Calculated properties

r2SCAN+rVV10 gives a sheet of MnS2 in P63mc (2 layers) a VBM depth below vacuum of 5.98 eV.